bixbyite indium oxide, Zr-Mg pair (ZrIn–MgIn), charge state 0, on the In site with 6 O neighbors at 2.18 Å and the In site with 6 O neighbors at 2.13–2.23 Å | r²SCAN (remark: such values missed their lab check, which had only other elements) | ΔE$_B$(In 3d) w.r.t. perfect bulk (initial-state approx., 1 atom, 2.9 Å from defect center) 0.00 eV | initial-state In 3d core-level binding-energy shift relative to the perfect crystal, averaged over 2 atoms 4.3 Å from the defect center -0.15 eV | ΔE$_B$(In 3d) w.r.t. perfect bulk (initial-state approx., 1 atom, 4.9 Å from defect center) -0.17 eV
CuAu-type InGaAs$_2$, vacancy-S pair (VIn–SAs), ordered model with indium and gallium on alternate (001) planes (actual alloy mostly disordered), defect charge -2 | r²SCAN (remark: such values missed their lab check, which had only other elements; one k-point can split like atoms by about 0.3 eV) | ΔE$_B$(In 3d) w.r.t. perfect bulk (initial-state approx., 1 atom, 5.1 Å from defect center) -0.52 eV | initial-state Ga 2p core-level binding-energy shift relative to the perfect crystal, averaged over 2 atoms 5.2 Å from the defect center -0.59 eV